Calculated properties

## Sc5Sb2 (#63), compare: mixture
RPBE results
RPBE band gap: 0.00 eV